crystal	symmetry	theory	result
Gd₂B₅	P2₁/c	r2SCAN	unscreened Drude plasma energy 1.51 eV; minimum unscreened plasma energy over polarizations 1.32 eV; lowest plasmon energy 17.41 eV; solar absorptance of an opaque sample 53 %; daylight transmission at 10 nm thickness 33 %; width of the hyperbolic region 0.00 eV
C₁₁H₁₂N₂O₃S	P1̄	r²SCAN+rVV10	electron effective mass at 9° from [110] 9.5 m0; electron effective mass at 29° from [11̄0] 24 m0